an O vacancy in amorphous In-Zn oxide (In:Zn = 1:5), 150-atom sample no. 6
functional: HSE06 (relaxed in HSE06) + transition-state theory with r2SCAN prefactors
remark: a learned potential made the glass; not checked against measurements
log10 D (cm²/s) at 100 °C, E$_F$ at the CBM, with trapping in charge state 0: -16.4
log10 D (cm²/s) at 200 °C, E$_F$ at the CBM, with trapping in charge state 0: -13.3
log10 D (cm²/s) at 300 °C, E$_F$ at the CBM, with trapping in charge state 0: -11.3
log10 D (cm²/s) at 400 °C, E$_F$ at the CBM, with trapping in charge state 0: -10.0

2H-aluminum nitride, N$_\text{Al}$, charge -3, spin 1/2, about C1 symmetry, nucleus: Al with 4 N at 1.79 to 1.89 Å, 1.79 Å from the atom with the most spin
functional: r2SCAN on HSE06 geometries
²⁷Al nuclear quadrupole coupling constant (NQCC): 7.65 MHz
Voronoi spin population of the atom: 0.025 electrons

ALD surface step N$_2$H$_4$* + O* → NH$_2$NH* + OH* on Ru(0001) with 5.9 nm⁻² of preadsorbed O, simulation cell of 1.02 nm² in the surface plane
functional: optB88-vdW//rev-vdW-DF2
remark: the same calculation in rev-vdW-DF2 missed its lab check on clean surfaces' barriers
reverse activation barrier from the separately adsorbed products: 0.48 eV
difference in gas-referenced transition-state energy between the covered and clean surfaces (covered − clean): 0.37 eV

gas-phase reaction Si(NEtMe)4 → Si(NHMe)(NEtMe)3 + C2H4
functional: ωB97M(2)//PBE0-D3(BJ)
remark: not checked against measurements
one-step enthalpy of the transition state relative to the reactants at 298 K: 286.1 kJ mol⁻¹

adsorbed CH$_2$CH(C)O on Mo(111)
functional: RPBE//rev-vdW-DF2
remark: the same calculation in rev-vdW-DF2 missed its lab check
energy of formation from CH$_4$(g), H$_2$O(g) and H$_2$(g): 3.35 eV

monoclinic HfO2 (P21/c), interstitial Ir, net spin 1 μB at charge +2 and 0 μB at charge +1
functional: HSE06
ε(+2/+1) − E$_v$: 2.33 eV
E$_c$ − ε(+2/+1): 3.39 eV

P_Se–V_Se complex with the vacancy across the layer in free-standing monolayer 2H-WSe$_2$
functional: HSE06
remark: such values missed their lab check
ε(+1/0) − E$_v$: 0.10 eV
E$_c$ − ε(+1/0): 1.97 eV
vacuum-referenced (+1/0) charge transition level: -5.37 eV
ε(0/-1) − E$_v$: 0.83 eV
E$_c$ − ε(0/-1): 1.25 eV
vacuum-referenced (0/-1) charge transition level: -4.65 eV

reaction O2* → 2 O* on Ir(111) precovered with 1.9 (MeCp) per nm², simulation cell of 1.61 nm² in the surface plane
functional: r2SCAN+rVV10//rev-vdW-DF2
remark: the same calculation in rev-vdW-DF2 missed its lab check on clean surfaces' barriers; the clean surface's cell may differ in width
difference in gas-referenced transition-state energy between the covered and clean surfaces (covered − clean): -0.22 eV

amorphous In-Ga-Zn oxide (In:Ga:Zn = 2:1:1), O atom (bonded to 2 In and 1 Ga at 1.91 to 2.14 Å), defect-free, quenched sample 3
functional: LAK on r2SCAN geometries
remark: such values missed their lab check; a learned potential made the glass
¹⁷O QCC (C_Q): 5.86 MHz

InGaZnO4 (P2/m), Ag on Ga's site, Ga and Zn ordered in rows, charge +1, spin 1/2, about Cs symmetry, nucleus: Zn with 4 O at 1.95 to 1.99 Å, 1.99 Å from the atom with the most spin, mean of 2 alike
functional: r2SCAN on HSE06 geometries
quadrupole coupling constant of ⁶⁷Zn: 9.80 MHz
Voronoi spin population of the atom: 0.020 electrons

gaseous CoCp(C2H4)2, name: (cyclopentadienyl)bis(ethylene)cobalt
functional: ωB97M-V//ωB97X-D3(BJ)
cobalt 3d content of the orbital vacated by vertical electron removal: 93 %
carbon 2p content of the orbital vacated by vertical electron removal: 4 %
hole-orbital RMS radius (vertical ionisation): 0.9 angstrom

trivalent silicon defect bonded to three oxygen atoms near the SiO$_2$/Si(001) interface in model 2, 2.6 Å into the amorphous SiO2 from interface 1, total charge 0, reaction: Si-H + NH3 → Si-NH2 + H2
functional: HISS
remark: one path at one site in one model; an end point may not be fully relaxed; more than one step, with one saddle converged; not checked against measurements
saddle-point energy measured from the neutral passivated site and a gas-phase NH$_3$ molecule at infinite separation: 2.22 eV

cubic ruthenium aluminide (RuAl) (Pm$\bar{3}$m), Al on Ru's site paired with one Ru vacancy
functional: RPBE
remark: the same calculation in r2SCAN missed its lab check on diffusion in compounds; uses lower magnetic states in which it wasn't relaxed
migration energy ΔE$_m$: 2.20 eV
diffusion activation energy Q, E$_f$ + E$_m$, stoichiometric composition at 300 °C: 4.50 eV

sapphire (alumina)
functional: HSE06
on-site force constant of O along the softest direction: 12.7 eV/Å²
intermediate principal on-site spring constant k$_{mid}$ of oxygen: 19.8 eV/Å²
on-site spring constant k$_{max}$ of oxygen in the direction of greatest stiffness: 25.4 eV/Å²

non-crystalline Ta$_2$O$_5$ with 4.7 surface OH groups per square nanometer, reaction O-H* + Si(nPr)(OMe)3 → O-Si(nPr)(OMe)2* + MeOH (Si(nPr)(OMe)3 = trimethoxy(propyl)silane), surface cell area 1.27 nm², p = 10 Pa
functional: transition-state theory on ωB97M-V//r2SCAN+rVV10
remark: r2SCAN+rVV10 missed its lab check on sticking probabilities; one patch of a glass that a learned potential made; other bonds change too; the saddle may be that of another motion; the slab has a lower form
log10(k$_{rev}$/s⁻¹) at 250 °C: -3.2

tetragonal GeSi$_3$ (P$\bar{4}$m2), Re$_\text{Si}$, ordered alloy, Wyckoff position 1c coordinated by 4 Si atoms at 2.36 Å on average
functional: r²SCAN
minimum Re–Si interatomic distance in charge state 0: 2.37 angstrom
off-center displacement of Re (charge state 0): 0.03 angstrom

the gas-phase ion-pair formation e⁻ + Ni(CO)3(CNMe) → Ni(CO)2(CNMe)⁻ + CO⁺ + e⁻, CNMe: methyl isocyanide
functional: ωB97M-V//ωB97X-D3(BJ)
remark: not checked against measurements
thermochemical threshold at 0 K: 14.77 eV

adlayer of vtms on Al-terminated θ-CuAl2(001), 1.46 nm² cell, vtms: vinyltrimethylsilane, SiC5H12
functional: rev-vdW-DF2
remark: not checked against measurements; the surface itself rearranges; a forced packing, past saturation
average adsorption energy per adsorbate at a coverage of 3.4 nm⁻² (negative if bound): -1.06 eV
average adsorption energy per adsorbate at a coverage of 4.1 nm⁻² (negative if bound): -0.47 eV
average adsorption energy per adsorbate at a coverage of 5.5 nm⁻² (negative if bound): 1.96 eV

solid Li2(diglyme)(hfac)2(H2O), P$\bar{1}$ molecular crystal, primitive cell of 2 formula units, disorder represented by an ordered model
functional: rev-vdW-DF2
d$_{avg}$(Li–O): 2.039 angstrom
intermolecular d$_{min}$(O···H): 1.80 angstrom
intermolecular d$_{min}$(C···H): 2.67 angstrom
intermolecular d$_{min}$(F···H): 2.39 angstrom
intermolecular d$_{min}$(O···Li): 3.57 angstrom

bare C54-TiSi2(001), C atom (bonded to H, 2 C and Mg, and to Ti of the surface) of intact adsorbed MgCp2, coverage 0.64 per nm²
functional: RPBE ΔSCF on r2SCAN+rVV10 geometries
remark: not checked against measurements; the thin slab distorts; the surface is metastable, as it has a lower form; partly dissociated, with a bond stretched by over 18%
core-level C 1s binding-energy shift (relative to C bonded to H, 2 C and Mg in gaseous MgCp2, after adding the adsorbate-free surface's work function): -1.82 eV

La/Al co-doped SrTiO$_3$ perovskite (1 La replacing Sr and 1 Al replacing Ti per 4 f.u.), lowest-energy configuration found, zero stress, space group P1, pseudocubic axes a ≤ b ≤ c, single-domain response at 0 K and constant strain
functional: PBEsol
remark: the same calculation in r2SCAN+rVV10 missed its lab check; functionals disagree on whether it's polar; the cell is polar, so this may be a frozen ferroelectric's response; omits the quantum motion that keeps real SrTiO3 non-polar
directionally averaged static relative permittivity ε$_r$: 121
ε$_s$ along a: 105
ε$_b$(0): 189
static permittivity parallel to the c axis: 68.8

polar orthorhombic (Pca21) HfO2 with Al on 6.25% of the cation sites, Sc on 6.25% of the cation sites and compensating vacancies on 3.12% of the O sites, stress-free, one quasi-random Hf28Al2Sc2O62 cell, single domain, axis 1 the long one and 3 along the polarization as counted from fluorite
functional: r2SCAN+rVV10
elastic stiffness coefficient C33, clamped-ion contribution: 465 GPa

TiN(100), starting from the clean surface, with 2.8 N per nm² each exchanged for 3 F, lateral cell area of 0.71 nm²
functional: RPBE//r2SCAN+rVV10
remark: a rebuilt layer, which a real surface needn't reach
Φ: 3.60 eV
change in surface work function compared with the surface before modification: 0.96 eV

dysprosium-doped HfO$_2$, monoclinic P21/c polymorph, 12.5% cation-site substitution, 3.12% of O sites vacant as compensation, fully relaxed, single Hf$_{28}$Dy$_4$O$_{62}$ SQS
functional: HSE06 on r2SCAN+rVV10 geometries
remark: not checked against measurements
total energy difference with respect to the polar Pca2_1 polymorph: -42.0 meV per formula unit

isolated neutral O–Cd diatomic system, spin-polarized (unrestricted), lowest state found
functional: scalar-relativistic r2SCAN
net number of unpaired electrons at 0.2 Å: 0.00
net number of unpaired electrons at 0.25 Å: 0.00
net number of unpaired electrons at 0.3 Å: 0.00
net number of unpaired electrons at 0.35 Å: 0.00
net number of unpaired electrons at 0.4 Å: 0.00
net number of unpaired electrons at 0.45 Å: 0.00

bixbyite scandium oxide, Va$_\text{Sc}$, lowest formation energy configuration for each q
functional: DD-r2SCAN
remark: the supercell may bias an open shell's anisotropy; not checked against measurements
lowest principal elastic dipole moment at charge 0 (positive sign: defect expands the lattice): -3.9 eV
median of the three elastic dipole tensor eigenvalues for the defect with charge 0 (positive when the crystal tends to expand): 7.2 eV
elastic dipole tensor, max. principal value (q = 0, > 0 for expansion): 9.6 eV

reaction Ta(N(CH3)2)* → Ta(CH3NCH2)* + H* on Si-terminated TaSi2(10-12)
functional: harmonic transition-state theory on r2SCAN+rVV10//rev-vdW-DF2
remark: the same calculation in rev-vdW-DF2 missed its lab check on barriers; the barrier may be too low, as DFT didn't follow the whole path
log10 k$_f$(200 °C) in s⁻¹: 2.0
log10 k$_f$(300 °C) in s⁻¹: 3.8
log10 k$_f$(400 °C) in s⁻¹: 5.1
log10(k$_{rev}$/s⁻¹) at 300 °C, per site at unit coverages: 4.8

amorphous form of Ga$_2$O$_3$, Ga atom (bonded to 4 O at 1.80 to 1.86 Å), sample 3, generated by quenching, no defect introduced
functional: LAK on r2SCAN geometries
remark: such values missed their lab check; a learned potential made the glass
quadrupole interaction constant C_Q of the ⁷¹Ga nucleus: -18.4 MHz

HCl adsorbed on an α-cristobalite SiO$_2$(101) slab carrying 4.9 F per nm², coverage 0.61 × 10¹⁴ cm⁻², molecular state
functional: rev-vdW-DF2//r2SCAN+rVV10
remark: not checked against measurements
adsorption energy, negative when adsorption is favourable: -0.19 eV

gas-phase dissociative electron attachment e⁻ + SiH2(NMe3) → SiH2⁻ + NMe3
functional: ωB97M-V//ωB97X-D3(BJ)
remark: not checked against measurements
thermochemical threshold at 0 K: 0.39 eV

formation of Al(CH$_3$CH(CH$_2$)CH$_3$)2Cl* and TiCl$_3$* from Al(CH$_3$CH(CH$_2$)CH$_3$)2* and TiCl$_4$* on the Al termination of γ-TiAl(110)
functional: rev-vdW-DF2
remark: the program warned about an electronic state
r(Ti···Cl) of the scissile bond in the transition structure: 4.09 angstrom
d(Al–Cl) at the transition state for the incipient bond: 3.45 angstrom
ν$_{imag}$ of the transition state (magnitude, slab frozen): 36 cm⁻¹
Bader charge on the adsorbate in the transition state (net): -2.50 e
change in forward activation energy on including zero-point energy: -0.01 eV

Al(C2H5)2Cp adsorbed on Al-terminated Al3Ta(110)
functional: rev-vdW-DF2
remark: this method missed its lab check on binding energies; some starts fell apart, so it may be short-lived
harmonic Gibbs free energy of adsorption at 10 Pa and 200 °C: 0.48 eV
harmonic Gibbs free energy of adsorption at 10 Pa and 300 °C: 0.76 eV
harmonic Gibbs free energy of adsorption at 10 Pa and 400 °C: 1.04 eV